Simulation summary

formula	system	method	remark	result
Cl_N substitution in the TiN(001)/amorphous HfO₂/TiN(001) sandwich containing 5.2 extra O per nm²	electrode termination layer at interface 1, bonded to 1 Hf and 5 Ti atoms, sheet density 8.6×10¹³/cm²	HSE	one site in one model; includes another atom's leaving its site; not checked against measurements	E_f at the electrode's EF (Cl₂ and N₂ molecule references) 0.84 eV
substitutional N at the O site in amorphous ZrO₂ between two Pt(111) electrodes	1.0 Å from the outermost electrode layer at interface 1, site with 1 Pt + 3 Zr nearest neighbours, areal density 9.9×10¹³ cm⁻²	r²SCAN	one site in one model; the defect moves or rebonds away from this site; includes a wider rearrangement of the stack; not checked against measurements	E_f at the electrode's EF (N₂ and O₂ molecule references) 2.48 eV
Al_Zr in the TiN(001)–m-ZrO₂(010)–TiN(001) capacitor stack with 5.5 surplus O per nm²	monoclinic ZrO₂ region, 10.8 Å away from the last atomic plane of the electrode at interface 1, bonded to 7×O, 9.2×10¹³ cm⁻²	LAK	one site in one model; not checked against measurements	ΔHf at the electrode Fermi level vs. fcc Al and hcp Zr 2.60 eV
interstitial H in a heterostructure of monoclinic HfO₂(010) between W(110) electrodes	at a depth of 3.8 Å into the electrode from interface 1, 9.4×10¹³ cm⁻²	GGA-PBEsol	one site in one model; not checked against measurements	defect formation energy, EF set by the metal electrode, μ from the total energy of the H₂ molecule 0.57 eV
Ti vacancy in a stack of orthorhombic Hf0.5Zr0.5O2 between TiN(111) electrodes with 5.6 more O per nm²	electrode termination layer at interface 1, bonded to 3 N and 3 O atoms, sheet density 6.3×10¹³/cm²	HSE	one site in one model; run without spin; a hybrid's energy for a metal is a doubtful reference; not checked against measurements	formation energy at the electrode's Fermi level (against hcp Ti) 1.04 eV
single missing O atom in a stack of amorphous HfO₂ between two Pt(111) electrodes	amorphous HfO₂ region, 7.5 Å away from the last atomic plane of the electrode at interface 1, bonded to 4×Hf, 9.9×10¹³ cm⁻²	HSE	one site in one model; the defect moves or rebonds away from this site; includes another atom's leaving its site; includes a wider rearrangement of the stack; a lone defect's would differ; run without spin; not checked against measurements	defect formation energy, EF set by the metal electrode, μ from the total energy of the O₂ molecule 2.33 eV; scavenging energy for moving this site's O to an interstitial site inside the electrode (negative = favourable) 3.28 eV
O vacancy in a stack of orthorhombic Hf0.5Zr0.5O2 between W(001) electrodes with 6.0 more O per nm²	2.1 Å from the outermost electrode layer at interface 1, site with 1 W + 2 Zr nearest neighbours, areal density 7.5×10¹³ cm⁻²	GGA-PBEsol	one site in one model; not checked against measurements	defect formation energy, EF set by the metal electrode, μ from the total energy of the O₂ molecule 4.50 eV; scavenging energy for moving this site's O to an interstitial site inside the electrode (negative = favourable) 4.16 eV; energy change on moving this site's O atom to the closer interface (negative if energetically favorable) 0.35 eV
interstitial O in a stack of monoclinic HfO2(010) between Mo(110) electrodes	1.4 Å from the electrode's outer plane at interface 2, 9.4×10¹³ per cm²	r²SCAN	one site in one model; not checked against measurements	defect formation energy, EF set by the metal electrode, μ from the total energy of the O₂ molecule -4.92 eV
oxygen vacancy in a stack of a-Al₂O₃ between two TaN(001) electrodes	1.9 Å from the outermost electrode layer at interface 1, site with 2 Al + 1 Ta nearest neighbours, areal density 8.0×10¹³ cm⁻²	HSE	one site in one model; includes a wider rearrangement of the stack; not checked against measurements	defect formation energy, EF set by the metal electrode, μ from the total energy of the O₂ molecule 5.47 eV; energy change on moving this site's O atom to the closer interface (negative if energetically favorable) 0.42 eV
F_O in a stack of (001)-oriented m-HfO₂ between (001)-oriented Ti₃AlC electrodes	2.7 Å from the outermost electrode layer at interface 1, site with 2 Hf + 1 Ti nearest neighbours, areal density 7.5×10¹³ cm⁻²	HSE	one site in one model; the defect moves or rebonds away from this site; run without spin; not checked against measurements	E_f at the electrode's EF (F₂ and O₂ molecule references) 0.69 eV
single missing O atom in a stack of amorphous HfO₂ between two Ru(0001) electrodes	amorphous HfO₂ region, 3.3 Å away from the last atomic plane of the electrode at interface 1, bonded to 3×Hf, 10.5×10¹³ cm⁻²	LAK	one site in one model; far spins add noise; not checked against measurements	defect formation energy, EF set by the metal electrode, μ from the total energy of the O₂ molecule 5.65 eV; scavenging energy for moving this site's O to an interstitial site inside the electrode (negative = favourable) 6.74 eV; energy change on moving this site's O atom to the closer interface (negative if energetically favorable) 2.18 eV
interstitial H in a stack of a-Al₂O₃ between Mo(110) electrodes, O-enriched by 6.2 per nm²	interface 1, 5.0 Å from the electrode's outermost plane, within the amorphous Al₂O₃, 8.9×10¹³ per cm²	r²SCAN	one site in one model; only one void was searched; not checked against measurements	defect formation energy, EF set by the metal electrode, μ from the total energy of the H₂ molecule 0.59 eV
interstitial O atom in a stack of amorphous SiO₂ between two Ru(0001) electrodes, with 1.1 excess O atoms per nm²	separation of 1.2 Å from the electrode's top atomic plane facing interface 1, areal concentration 10.5×10¹³ cm⁻²	HSE	one site in one model; its own relaxation would lower it; run without spin; not checked against measurements	defect formation energy, EF set by the metal electrode, μ from the total energy of the O₂ molecule -3.14 eV
oxygen vacancy in TiN(001)/a-Ta₂O₅/TiN(001) stack with oxygen content raised by 5.2 atoms per nm²	amorphous Ta₂O₅ region, 8.6 Å away from the last atomic plane of the electrode at interface 1, bonded to 3×Ta, 8.6×10¹³ cm⁻²	HSE	one site in one model; includes a wider rearrangement of the stack; a lone defect's would differ; not checked against measurements	defect formation energy, EF set by the metal electrode, μ from the total energy of the O₂ molecule 3.72 eV; E(O in the electrode on an inner N site, that N displaced towards or into the interface) − E(O at this site) 3.95 eV; E_scav(O), this site → pre-existing V_N in the electrode (negative = exothermic) -0.55 eV; energy change on moving this site's O atom to the closer interface (negative if energetically favorable) 2.63 eV
an N vacancy in a stack of amorphous HfO2 between TaN(001) electrodes	4.5 Å inside the electrode from interface 1, at a site bonded to 6 Ta, 8.0×10¹³ per cm²	r²SCAN	one site in one model; not checked against measurements	defect formation energy, EF set by the metal electrode, μ from the total energy of the N₂ molecule 1.03 eV
Al on Ti's site in a stack of amorphous HfO2 and amorphous SiO2 between TiN(001) electrodes with 1.7 more O per nm²	in the electrode's outer plane at interface 1 (with the amorphous HfO2), at a site bonded to 5 N + 1 O, 8.6×10¹³ per cm²	HSE	one site in one model; a hybrid's energy for a metal is a doubtful reference; not checked against measurements	ΔHf at the electrode Fermi level vs. fcc Al and hcp Ti 1.39 eV
interstitial H in a stack of amorphous Al2O3 between W(110) electrodes with 6.2 more O per nm²	3.8 Å inside the electrode from interface 1, 8.8×10¹³ per cm²	r²SCAN	one site in one model; not checked against measurements	defect formation energy, EF set by the metal electrode, μ from the total energy of the H₂ molecule 0.79 eV
an O vacancy in a stack of amorphous SiO2 between Mo(110) electrodes with 1.8 more O per nm²	3.6 Å from the electrode's outer plane at interface 2, in the amorphous SiO2, at a site bonded to 2 Si, 8.9×10¹³ per cm²	HSE	one site in one model; includes a wider rearrangement of the stack; not checked against measurements	defect formation energy, EF set by the metal electrode, μ from the total energy of the O₂ molecule 5.14 eV; scavenging energy for moving this site's O to an interstitial site inside the electrode (negative = favourable) 4.53 eV